Computed values

formula	symmetry	system	functional	remark	result
LiPtLa₂In₂Mg₂	P1	-	BEEF-vdW	-	density of states within about 0.4 eV of the Fermi level 0.623 states/eV per atom
AgCoHf₄(110) slab	P4/mmm	4.5 Å film	SevenNet-l3i5 (machine-learned potential)	-	surface energy 1.4 J/m2
B3N2As	P3m1	neutral B-on-As antisite (site 1 of 2), 48-atom cell, from the pure elements	TM	doubtful: it includes the strain energy of another functional's geometry	formation energy -2.9 eV
Ni₅Sc₄Ca	P4/mmm	-	BEEF-vdW	-	calculated band gap 0.0 eV
Ta5Nb3N8	Amm2	-	PET-OMat-S (machine-learned potential)	-	volume 11 Å³/atom
Ga₂In₂AsSb₃(112̄0) slab	P3m1	8.8 Å film	HSE06	-	calculated smallest direct gap 1.508 eV
K₂BC₃N₃	Fdd2	-	HSE06	-	calculated widest gap near the Fermi level 4.414 eV; calculated gap between filled and empty levels 3.490 eV
SrCaAuN	Cmcm	(110) surface, 10.8 Å film	rMS-RPBEl	-	electron affinity 2.1 eV
ordered CdS₀.₄Se₀.₆	C2	-	LDA	doubtful: it includes the strain energy of another functional's geometry	formation energy -0.6 eV/atom
SrPtAl2	R-3m	(11-20) surface, 10.8 Å film	MGGAC	-	work function 3.8 eV
EuH₂(001) slab	Pnma	13.8 Å film	r2SCAN	-	largest spin moment on one atom 6.557 μB
PtCoFe(110) slab	I4mm	7.6 Å film	HSE06	-	magnetic moment 1.9 μB/atom
AlCo₇	Fm3̄m	neutral Va_Al, 32-atom cell	r2SCAN	-	mean outward shift of the defect site's first shell of neighbours -0.072 Å; largest shift of a host atom 0.072 Å
ZnIrMg	-	(110) surface slab, about 9 Å thick	HISS+SOC	-	density of states within about 0.2 eV of the Fermi level 0.430 states/eV per atom
In₃AsSb₂	Cm	-	PBEsol	-	lattice constant a 6.119 Å; lattice constant b 5.853 Å; lattice constant c 17.38 Å
Hf₂TiCr₂N₅	R3̄m	neutral Va_Ti, 40-atom cell	r2SCAN	-	mean outward shift of the defect site's first shell of neighbours 0.089 Å; largest shift of a host atom 0.107 Å